Simulation summary

[r2SCAN] RuBi3O7 (C2221): Ru-site Vzz = -1.40 ×10²¹ V/m², electric field gradient asymmetry η at the ruthenium nucleus = 0.70, Ru quadrupolar coupling constant CQ (absolute value) = 15.5 MHz, highest nuclear quadrupole resonance frequency of ruthenium = 4.32 MHz
[r²SCAN+rVV10] Fr6OTe2 (P-3m1): occupation n_2p per O atom = 5.4, DOS-weighted average of E − E_VBM over occupied O 2p states = -0.23 eV, occupation n_5s per Te atom = 1.9, DOS-weighted average of E − E_VBM over occupied Te 5s states = -9.14 eV, occupation n_5p per Te atom = 5.3, DOS-weighted average of E − E_VBM over occupied Te 5p states = -0.57 eV
[HSE06] C5H12CdCl3N (Cc): computed VBM–CBM gap = 5.65 eV
[r²SCAN+SOC] Pt2MgLi2O6 (C2/m): SOC-induced valence-band spin splitting = 0.00 meV, VB spin-splitting coefficient α = 0.00 eV Å, conduction-band spin splitting = 0.00 meV, coefficient α of the linear-in-k spin splitting in the conduction band = 0.00 eV Å
[HSE06] C12H17NO7 (C2): computed smallest direct gap = 6.57 eV, computed band gap with SOC = 6.54 eV
[r²SCAN+rVV10 shifted to the HSE06 gap] NaCu2ThCl8 (P-1): computed absorption onset energy minus bandgap = 0.00 eV, direct absorption onset at α = 10 μm⁻¹ = 1.05 eV, optical absorption coefficient for vertical transitions at a wavelength of 589 nm = 0.16 per μm, ideal solar conversion efficiency of a 0.5 micron thick PV cell without phonon-assisted absorption = 15.0 %
[r2SCAN] AlInZnY2 (P21/m): cell volume per atom = 23.5 Å³/atom
[r2SCAN] Pd12Ba2Si7 (P-6): interband ε2 at 3 eV = 11, interband ε2 at 5 eV = 6.6
[r2SCAN] Al3AgCa2 (P63/mmc): cell volume per atom = 21.0 Å³/atom
[r2SCAN] Zn2RhMg8 (C2/m): energy width ΔE of the hyperbolic window = 0.00 eV, average interband ε₂ between 800 and 2500 nm = 42
[r2SCAN] PbIn2AgBa (I4mm): Ba-site Vzz = 3.79 ×10²¹ V/m², electric field gradient asymmetry η at the barium nucleus = 0.00, Ba quadrupolar coupling constant CQ (absolute value) = 21.7 MHz, highest nuclear quadrupole resonance frequency of barium = 10.8 MHz, Ag-site Vzz = -0.99 ×10²¹ V/m², electric field gradient asymmetry η at the silver nucleus = 0.00
[r2SCAN] Sn2Ag2Sr (I4/mmm): wavelength of the reflectance dip = 480 nm, reflectance at the local minimum of the reflection spectrum = 41 %
[r2SCAN] Al9Zn2Sr3 (Immm): reflectance at 450 nm = 64 %, reflectance at 550 nm = 63 %, reflectance at 633 nm = 63 %, reflectance at 650 nm = 62 %
[r²SCAN+U] V(SO4)F (P-1): bulk modulus B = 58 GPa
[r²SCAN+rVV10] C26H38N4NiO4 (P-1): energy separation between the spin-up and spin-down valence band maxima = 0.17 eV, opposite-spin CBM relative to the overall CBM = 0.02 eV
[r2SCAN] Ag5Pt5Ba2 (Pmmm): Bader volume averaged over Ba sites = 24.0 Å3, Bader volume averaged over Pt sites = 22.0 Å3, Bader volume averaged over Ag sites = 17.7 Å3
[r2SCAN] Au3YCa (Cmcm): formation enthalpy = -0.79 eV atom⁻¹
[r2SCAN] VCsO3 (Pbcm): elastic shear modulus = 13.2 GPa, Young's modulus E = 33.5 GPa, Poisson coefficient = 0.27, crystallographic density Dx = 3.96 g/cm^3, bulk modulus of elasticity = 22.2 GPa, A^U = 1.2 [expt.: bulk modulus 62.9 GPa (single crystal, linear P-V fit, diamond-anvil single-crystal XRD)]
[r2SCAN] Y6Se3S2 (C2/m): S-site Vzz = -0.29 ×10²¹ V/m², electric field gradient asymmetry η at the sulfur nucleus = 0.04, S quadrupolar coupling constant CQ (absolute value) = 0.493 MHz, highest nuclear quadrupole resonance frequency of sulfur = 0.247 MHz
[r²SCAN+rVV10] Ba4TeSeAt2 (P2/m): formation enthalpy = -1.83 eV atom⁻¹
[r2SCAN] Os2SrP2 (I4/mmm): unscreened Drude plasma energy = 3.68 eV, lowest principal unscreened plasma frequency = 3.13 eV, lowest plasmon energy = 18.27 eV, solar energy absorption of an opaque layer = 56 %, luminous transmittance T_lum for a 10 nm thin film = 41 %, energy width ΔE of the hyperbolic window = 0.00 eV
[r2SCAN] Ga3Ir2NiZr2Hf (Amm2): average Bader charge of Hf = 1.73 e, average Bader charge of Zr = 1.68 e, average Bader charge of Ni = -0.89 e, average Bader charge of Ir = -1.93 e, average Bader charge of Ga = -0.11 e
[r2SCAN] ZrSiSb (P4/nmm): average interband ε₂ between 800 and 2500 nm = 13
[r2SCAN] NiMnCaGe2 (I-4m2): occupation n_3d per Mn atom = 5.7, mean energy of the filled manganese 3d states measured from the Fermi level = -2.93 eV, occupation n_3d per Ni atom = 8.9, mean energy of the filled nickel 3d states measured from the Fermi level = -1.87 eV, occupation n_4s per Ge atom = 1.5, mean energy of the filled germanium 4s states measured from the Fermi level = -9.05 eV